{"formula": "V_O near the SiO2/polar-face 4H-SiC interface (model 3)", "case": "5.2 Å deep in a-SiO2 on C-face 4H-SiC (000-1), interface 2, 2 Si neighbours", "xc": "HISS", "remark": "one site in one model; a metastable level in HSE06; the same calculation in HSE06 missed its lab check", "transition level above valence band of 4H-SiC (+1/0) [eV]": 0.63}